A neutral Zn-on-Ga antisite (site 1 of 5) in Ca2ZnGa7 (P-4m2) (30-atom supercell, referenced to the pure elements) was studied in LDA (remark: doubtful: it includes the strain energy of another functional's geometry), where its formation energy equals 0.1 eV.

A neutral Si monovacancy (site 4 of 6) in Si6GeSn5 (Cm) (36-atom supercell, referenced to the pure elements) was studied in rev-vdW-DF2, where its formation energy equals 0.3 eV.

Within LAK, a neutral Ta-on-Nb antisite in ordered Ta0.5Nb0.5C (R-3m) (32-atom supercell, referenced to the pure elements) (remark: doubtful: it includes the strain energy of another functional's geometry) is found to have a formation energy of -0.1 eV.

Within PBEsol, a neutral P-on-As antisite in Y4AsP2 (P21/m) (28-atom supercell, referenced to the pure elements) is found to have a formation energy of 0.0 eV.

Within LDA, a neutral As monovacancy (next to 2 Ga and 2 In) in In2Ga2AlAs5 (I-4m2) (30-atom supercell, referenced to the pure elements) (remark: doubtful: it includes the strain energy of another functional's geometry) is found to have a formation energy of 2.8 eV.

Within LDA, neutral interstitial Se in ScSbSe2Te (P1) (40-atom supercell, referenced to the pure elements) (remark: doubtful: it includes the strain energy of another functional's geometry) is found to have a formation energy of 0.7 eV.

A neutral Si vacancy (site 1 of 5) in Ge6Si5C (Pm) (72-atom cell, from the pure elements) was studied in LDA (remark: doubtful: it includes the strain energy of another functional's geometry), where its formation energy equals 1.9 eV.

Within vdW-DF-C09, a neutral Ti monovacancy (site 1 of 2) in TiNbN2 (P2/m) (24-atom supercell, referenced to the pure elements) (remark: doubtful: it includes the strain energy of another functional's geometry) is found to have a formation energy of 3.1 eV.